Computed values

compound	symmetry	method	adsorption energy of N by a learned potential, on a structure that it relaxed and DFT didn't [eV]
Mo₂AlB₂(110) slab	P4/mbm	learned potential, on a structure that it relaxed and DFT didn't	-1.66